Simulation summary

InGa3Al6As6Sb4 (space group #5) by HSE06 → energy of mixing ΔE_mix (reference states: Ga2Al3As3Sb2 and In2Al3As3Sb2, both in space group I-4m2) 1.209 meV/atom
InGaAl3As3Sb2 (space group #21) by PBEsol → energy of mixing ΔE_mix (reference states: Ga2Al3As3Sb2 and In2Al3As3Sb2, both in space group I-4m2) -0.171 meV/atom, directionally averaged hole effective mass (harmonic mean) 0.133 m_0